First-principles data

Within r2SCAN+rVV10 shifted to the HSE06 gap, Cs3Hg2Br5Cl2 (space group I4/mmm, #139) is found to have a refractive index at long wavelengths of 2.02, an electronic permittivity of 4.06, a refractive index at 589 nm of 2.23, a birefringence at long wavelengths of 0.054, a birefringence at 589 nm of 0.134 and an onset of direct absorption at 1 per μm of 1.83 eV.

Within r2SCAN shifted to the HSE06 gap, CdHf(BO3)2 (space group R-3, #148) is found to have a refractive index at long wavelengths of 1.83, an electronic permittivity of 3.35, a refractive index at 589 nm of 1.85, a birefringence at long wavelengths of 0.074, a birefringence at 589 nm of 0.077 and a Abbe number of 53.

Within r2SCAN shifted to the HSE06 gap, Cm2H4Te (space group R-3m, #166) is found to have a refractive index at long wavelengths of 2.81, an electronic permittivity of 7.88, a refractive index at 589 nm of 3.08, a birefringence at long wavelengths of 0.063, a birefringence at 589 nm of 0.053 and an onset of direct absorption at 1 per μm of 2.61 eV.

NaV6O11 (space group Cmc21, #36) was studied in r2SCAN+U shifted to the HSE06 gap, where its refractive index at long wavelengths equals 2.85, its electronic permittivity equals 8.14, its refractive index at 589 nm equals 2.82, its birefringence at long wavelengths equals 0.497, its birefringence at 589 nm equals 0.204 and its onset of direct absorption at 1 per μm equals 1.45 eV.

Within r2SCAN shifted to the HSE06 gap, Cs4P2Se6·4H2O (space group Pnnm, #58) is found to have a refractive index at long wavelengths of 1.99, an electronic permittivity of 3.97, a refractive index at 589 nm of 2.08, a birefringence at long wavelengths of 0.105, a birefringence at 589 nm of 0.125 and an onset of direct absorption at 1 per μm of 3.29 eV.

Rb2FeSnBr6 (space group Immm, #71) was studied in r2SCAN+U+rVV10 shifted to the HSE06 gap, where its refractive index at long wavelengths equals 2.05, its electronic permittivity equals 4.22, its refractive index at 589 nm equals 2.21, its onset of direct absorption at 1 per μm equals 2.73 eV, its calculated onset above band gap equals 0.14 eV and its onset of direct absorption at 10 per μm equals 2.94 eV.

Within r2SCAN shifted to the HSE06 gap, In(NO3)3 (space group Cc) is found to have a refractive index at long wavelengths of 1.58, an electronic permittivity of 2.49, a refractive index at 589 nm of 1.60, a birefringence at long wavelengths of 0.043, a birefringence at 589 nm of 0.047 and a Abbe number of 36.

Within r2SCAN+rVV10 shifted to the HSE06 gap, Rb5OBrCl2 (space group Immm) is found to have a refractive index at long wavelengths of 1.58, an electronic permittivity of 2.51, a refractive index at 589 nm of 1.62, a birefringence at long wavelengths of 0.019, a birefringence at 589 nm of 0.024 and an onset of direct absorption at 1 per μm of 2.84 eV.

CaAg2MgF6 (space group P21/c, #14) was studied in r2SCAN shifted to the HSE06 gap, where its refractive index at long wavelengths equals 1.56, its electronic permittivity equals 2.45, its refractive index at 589 nm equals 1.58, its birefringence at long wavelengths equals 0.003, its birefringence at 589 nm equals 0.003 and its Abbe number equals 63.

KAsBr3 (space group C2/m, #12) was studied in r2SCAN+rVV10 shifted to the HSE06 gap, where its refractive index at long wavelengths equals 1.86, its electronic permittivity equals 3.46, its refractive index at 589 nm equals 1.93, its birefringence at long wavelengths equals 0.188, its birefringence at 589 nm equals 0.221 and its Abbe number equals 15.

Within r2SCAN+U shifted to the HSE06 gap, CdCoF6 (space group R-3, #148) is found to have a refractive index at long wavelengths of 1.76, an electronic permittivity of 3.08, a refractive index at 589 nm of 1.81, a birefringence at long wavelengths of 0.011, a birefringence at 589 nm of 0.015 and a Abbe number of 19.

Within r2SCAN shifted to the HSE06 gap, Rb2SiH2F4 (space group C2/m, #12) is found to have a refractive index at long wavelengths of 1.47, an electronic permittivity of 2.17, a refractive index at 589 nm of 1.48, a birefringence at long wavelengths of 0.022, a birefringence at 589 nm of 0.024 and a Abbe number of 81.